compound  space group  case  functional  result
ordered Ga0.25Al0.75Sb  P-43m, cubic  (110) surface plane  r2SCAN+rVV10  E_surf 0.75 J m-2
ordered Hf0.5Zr0.5O2  C2/m, monoclinic  -  DFT-r2SCAN  shear elastic modulus 45 GPa; elastic modulus 125 GPa